Ga(IO3)3 in P63 by r2SCAN => largest shear thickness coupling k2 31.8 %, largest clamped film e31f 0.18 C/m², largest harvesting figure 0.32 GPa
Nb3Bi5O15 in Pnc2 by r2SCAN and r2SCAN+rVV10 => refractive indices for light polarised (along a) 2.312, refractive indices for light polarised (along b) 2.432, refractive indices for light polarised (along c) 2.357